Simulation summary

K3CoO3Br (space group P6_3/m) was studied in r2SCAN+U, where its average volume per atom equals 21.3 A^3/atom.